Computed values

At the r2SCAN+rVV10 level, amorphous Hf₀.₆₅Nb₀.₃₅O₂.₁₇ (remark: a learned potential made the glass; this method failed its lab check; its conductivities tend to be low) shows a Allen-Feldman thermal conductivity (600 K) of 1.00 W/(m K).
At the r2SCAN with HSE06's shift level, amorphous Si34Ge33Se33 (remark: a learned potential made the glass; this method failed a lab check: Tauc gap, between like materials) shows a calculated Tauc gap of 1.119 eV.
According to r2SCAN+rVV10, amorphous tin indium gallium oxide (In/(Sn+In+Ga) = 0.24, Ga/(Sn+In+Ga) = 0.18) (remark: a learned potential made the glass; this method failed its lab check; its conductivities tend to be low) has a Allen-Feldman thermal conductivity at 300 K of 0.794 W/(m K) and a thermal diffusivity at 300 K of 0.323 mm²/s.
At the r2SCAN+rVV10 level, amorphous Te₀.₆Se₀.₂₇Ge₀.₁₃ (remark: a learned potential made the glass) shows a density of 5.173 g/cm³, a Young's modulus of 17.541 GPa, a mean coordination of 2.347, a mean bond length of 2.618 Å and a formation energy of 0.009 eV/atom.